{"compound": "Cu2SnSe2S", "space_group": "Cc", "method": "r2SCAN meta-GGA", "average volume per atom [A^3/atom]": 22.1}
{"compound": "pyroxene-type BiGaO3", "method": "r²SCAN+rVV10", "electron DOS mass [mₑ]": 0.35, "DOS effective mass m_d* for holes [mₑ]": 2.48, "minimum CB to CB+1 separation ΔE_min around the CBM [eV]": 1.64, "effective electron mass m_n* in the direction of lowest mass [mₑ]": 0.33, "m*_e along the heaviest axis [mₑ]": 0.38, "magnitude of the exchange splitting of the conduction band edge [eV]": 0.00}
{"compound": "Ag8Cu8Zn8Sn7WSe32", "space_group": "I-4", "method": "r²SCAN+rVV10", "remark": "the magnetic order is undecided", "total magnetic moment per atom [Bohr magnetons per atom]": 0.03}
{"compound": "orthorhombic NaTaO3", "space_group": "Pnma", "lab value": "band gap = 4.1 eV (orthorhombic, direct)", "method": "HSE06 hybrid DFT", "computed direct gap E_g^dir [eV]": 4.21}
{"compound": "Mg2Si2As3P", "space_group": "C2", "system": "Si-site Ga (GaSi)", "method": "r²SCAN, against HSE06's band edges", "donor ionization energy ΔE_D from the conduction band edge [eV]": 1.77, "acceptor charge transition level referenced to the VBM [eV]": 0.07, "deepest defect transition level, from the nearer of the VBM and CBM [eV]": 0.07}
{"compound": "ScMg2Ag", "space_group": "F-43m", "method": "r2SCAN meta-GGA", "average volume per atom [A^3/atom]": 20.0}
{"compound": "Zn2AuAlS4", "space_group": "I-42m", "method": "HSE06 hybrid DFT", "computed energy gap [eV]": 2.61}
{"compound": "MnInAlSe4", "space_group": "I-4", "method": "r2SCAN meta-GGA", "G [GPa]": 17, "Young's modulus E [GPa]": 44}